First-principles data

Crystal; System; Theory; Remark; Thermochemical onset at 0 K [eV]
the gas-phase dissociative electron attachment e⁻ + CHF2CH2 → CHF2⁻ + CH2; parent molecule: 2,2-difluoroethyl radical; ωB97M-V//ωB97X-D3(BJ); not checked against measurements; 3.66